Computed values

Hf4RuRh3 (100) (#139) (t_film = 4.5 Å) was studied in PET-MAD-S 1.6 (machine-learned potential), where its E_surf equals 1.79 J/m^2.
Within PBE0, the point defect Cd_In in InGaZnO4 (IGZO) (#160) (1 out of 4) is found to have a calculated gap between the highest occupied and lowest unoccupied levels of 0.000 eV, a net magnetic moment of the simulation cell (spin only) of 1 Bohr magnetons and a largest local spin magnetic moment μ_spin of 0.181 Bohr magnetons.
Within r2SCAN+D3(BJ), the point defect Sb_S (site 3 of 4) in Pt4S4Se3Te (#6) (1 out of 8) is found to have a D(E) averaged from about 0.4 eV below to about 0.4 eV above E_F of 0.210 states/eV per atom.
Within DFT-PBEsol, Ba4Rh2AuZn (11-20) (#187) (t_film = 11.3 Å) is found to have a D(E) averaged from about 0.2 eV below to about 0.2 eV above E_F of 0.665 states/eV per atom.
A sheet of SnPt2Se6 (P-31m) (2 layers) was studied in optB88-vdW, where its VBM depth below vacuum equals 5.75 eV.
The point defect S_Se^× in a sheet of SnSSe (24 atoms per supercell) was studied in hybrid DFT (HSE06), where its VBM depth below vacuum equals 6.98 eV.
Within DFT-PBEsol, Zn2Si2AsP3 (#5) is found to have a Hill-averaged shear modulus G_H of 52.37 GPa, a VRH Young's modulus of 131.1 GPa, a ZnSiP2–ZnSiAs2 mixing energy (I-42d endmembers as reference) of 4.110 meV atom⁻¹, a Poisson's ratio (Voigt–Reuss–Hill average) of 0.252, a longitudinal sound velocity v_l (polycrystalline) of 6.440 km/s and a polycrystalline transverse sound velocity of 3.709 km/s.
Within r2SCAN+SOC, the (100) surface of LaRu2Si2N (I4/mmm) (8.1 Å film) (remark: doubtful) is found to have a D(E) averaged from about 0.2 eV below to about 0.2 eV above E_F of 0.475 states/eV per atom.
Nd2CuZn4Ga3 (#115) was studied in HISS, where its net spin moment equals 0.63 μB/atom.
Within hybrid DFT (HSE06), Lu2SeS (#123) is found to have a calculated VBM–CBM gap of 0.00 eV.
Within r2SCAN+SOC, the (10-10) surface of Na2ThF6 (P321) (15.6 Å film) is found to have a VBM depth below vacuum of 8.17 eV.
Within hybrid DFT (HSE06), Cd4S3Te (Cm) is found to have a length of lattice vector a of 7.407 Å, a lattice constant b of 4.276 Å, a c of 14.25 Å, a D_calc of 5.033 g/cm3, a mean distance to the closest neighbouring atom of 2.579 Å and a mean bond length at the Te site for 4-fold coordination of 2.775 Å.
The point defect Va_V^× (next to 8 V) in V7Ru (#229) (32 atoms per supercell) was studied in hybrid DFT (HSE06), where its D(E) averaged from about 0.4 eV below to about 0.4 eV above E_F equals 0.918 states/eV per atom.
Within DFT (r2SCAN), CaTi2Ir2 (100) (#139) (t_film = 6.3 Å) is found to have an E_surf of 1.78 J/m^2.
Within AM05, the point defect As_Si (10-fold site) in Co2AuSi4 (#166) (1 out of 16) (remark: doubtful: it includes the strain energy of another functional's geometry) is found to have a substitution energy of 0.92 eV.
The point defect Ta_Cu in L12 Au3Cu (1 out of 8) was studied in DFT (r2SCAN), where its D(E) averaged from about 0.4 eV below to about 0.4 eV above E_F equals 0.402 states/eV per atom.